Computed values

When Zr2Mn2In in Cmmm, no. 65 is calculated with r2SCAN meta-GGA, the reflectance (450 nm) is 52 %, the reflectance (550 nm) is 54 %, the reflectance (633 nm) is 56 % and the reflectance (650 nm) is 57 %. We ran r2SCAN meta-GGA on Ta2Ni2Pt in P4/mbm, no. 127 and found that its reflectance (450 nm) is 53 %, its reflectance (550 nm) is 47 %, its reflectance (633 nm) is 46 % and its reflectance (650 nm) is 46 %. We ran r2SCAN+rVV10 on La2GeP in Cmcm and found that its reflectance (450 nm) is 37 %, its reflectance (550 nm) is 37 %, its reflectance (633 nm) is 37 % and its reflectance (650 nm) is 37 %. When Ca2As2Te in I4/mmm, no. 139 is calculated with r2SCAN+rVV10, the reflectance (450 nm) is 24 %, the reflectance (550 nm) is 62 %, the reflectance (633 nm) is 67 % and the reflectance (650 nm) is 67 %. We ran r2SCAN meta-GGA on ScCu8Zn4 in I4/mmm, no. 139 and found that its reflectance (450 nm) is 60 %, its reflectance (550 nm) is 61 %, its reflectance (633 nm) is 75 % and its reflectance (650 nm) is 76 %. When Mg2Pd9Sn in P4/mmm, no. 123 is calculated with r2SCAN meta-GGA, the reflectance (450 nm) is 62 %, the reflectance (550 nm) is 61 %, the reflectance (633 nm) is 63 % and the reflectance (650 nm) is 63 %. We ran r2SCAN+rVV10 on In2BiAs in I-42d and found that its reflectance (450 nm) is 38 %, its reflectance (550 nm) is 39 %, its reflectance (633 nm) is 43 % and its reflectance (650 nm) is 44 %. When Hf2SnP in P63/mmc, no. 194 is calculated with r2SCAN meta-GGA, the reflectance (450 nm) is 48 %, the reflectance (550 nm) is 49 %, the reflectance (633 nm) is 50 % and the reflectance (650 nm) is 51 %. We ran r2SCAN meta-GGA on ordered Zr0.5Ti0.5Co in P4/mmm, no. 123 and found that its reflectance (450 nm) is 52 %, its reflectance (550 nm) is 48 %, its reflectance (633 nm) is 49 % and its reflectance (650 nm) is 48 %. We ran r2SCAN meta-GGA on Pd8InSn2 in C2/m, no. 12 and found that its reflectance (450 nm) is 51 %, its reflectance (550 nm) is 54 %, its reflectance (633 nm) is 57 % and its reflectance (650 nm) is 58 %. We ran r2SCAN meta-GGA on Sr3Ni2Sn3 in C2/m, no. 12 and found that its reflectance (450 nm) is 40 %, its reflectance (550 nm) is 48 %, its reflectance (633 nm) is 56 % and its reflectance (650 nm) is 56 %. We ran r2SCAN meta-GGA on Y2SiB3 in Fmmm, no. 69 and found that its reflectance (450 nm) is 46 %, its reflectance (550 nm) is 42 %, its reflectance (633 nm) is 40 % and its reflectance (650 nm) is 39 %.